When a Zr atom occupying a Ta lattice site (Zr_Ta) (site 2 of 3) in Ta₃MnGa₂C₂ (space group P3m1, #156) (substitution level 1/12) is calculated with DFT-PBEsol, the average DOS within approximately ±0.4 eV of the Fermi level is 0.468 states/eV per atom, the spin polarization P close to the Fermi level is -4.43 %, the total spin magnetic moment of the cell is 4.537 Bohr magnetons and the maximum spin magnetic moment on a single atom is 1.174 Bohr magnetons.
When a neutral Ga-on-Sc antisite in ScHf2Ga9 (space group P4/mmm) (48-atom cell) is calculated with DFT-r2SCAN, the average DOS within approximately ±0.4 eV of the Fermi level is 0.346 states/eV per atom.
When a neutral Zr-site vacancy (V_Zr) in Zr₃Ta₂Ge₃ (space group P6₃/mcm, #193) (simulation box of 32 atoms) is calculated with DFT-PBEsol, the average DOS within approximately ±0.4 eV of the Fermi level is 0.490 states/eV per atom.
We ran DFT-PBEsol on a Fe atom occupying a vanadium lattice site (Fe_V) (next to 3 Ge and 7 Si) in V₂Mo₂Ge₃Si₅ (space group Amm2, #38) (substitution level 1/6) and found that its average DOS within approximately ±0.4 eV of the Fermi level is 0.350 states/eV per atom.
We ran DFT-HSE06 on V₂Co₂Au (space group P4/mbm, #127) and found that its average DOS within approximately ±0.4 eV of the Fermi level is 0.585 states/eV per atom.
When LaCu2As2 (space group Fmmm) is calculated with DFT-PBEsol, the average DOS within approximately ±0.4 eV of the Fermi level is 0.365 states/eV per atom.
When a Sr atom occupying an Y lattice site (Sr_Y) (12-fold site) in Y₄CuIn (space group P2₁/m, #11) (substitution level 1/16) is calculated with HSEsol, the average DOS within approximately ±0.4 eV of the Fermi level is 0.626 states/eV per atom.
We ran DFT-r2SCAN on a neutral Cu-site vacancy (V_Cu) in pyrite CuS₂ (simulation box of 24 atoms) (remark: doubtful: the average over energy may be far from the value at the Fermi level itself, and can even change the other way) and found that its average DOS within approximately ±0.4 eV of the Fermi level is 0.480 states/eV per atom.
We ran HSE12 on Ce on a lattice site (Ce_Nb) in bcc Nb (substitution level 1/32) and found that its average DOS within approximately ±0.4 eV of the Fermi level is 1.045 states/eV per atom.
When Pt₂Ni₁₂Si₇ (space group P-6, #174) is calculated with DFT-r2SCAN, the average DOS within approximately ±0.4 eV of the Fermi level is 0.414 states/eV per atom.
When a Ti atom occupying a Nb lattice site (Ti_Nb) in NbS (space group P-3m1, #164) (substitution level 1/18) is calculated with DFT-r2SCAN, the average DOS within approximately ±0.4 eV of the Fermi level is 0.605 states/eV per atom.
When a neutral C interstitial in AgSn2 (space group I4/mmm) (27-atom cell) is calculated with DFT-r2SCAN, the average DOS within approximately ±0.4 eV of the Fermi level is 0.382 states/eV per atom.